Computed values

r2SCAN meta-GGA run on Ba2 Cu2 S5 Th1 (space group C2/m), neutral S on the Cu site, 30-atom cell finished: M_tot per cell = 1 μ_B, largest on-site spin moment = 0.160 μ_B
r2SCAN+D3(BJ)-ATM run on Al3 As5 In5 P3 (space group Pm), neutral P vacancy defect (next to 1 Al and 3 In), 32-atom cell (remark: doubtful) finished: M_tot per cell = 0.333 μ_B, largest on-site spin moment = 0.037 μ_B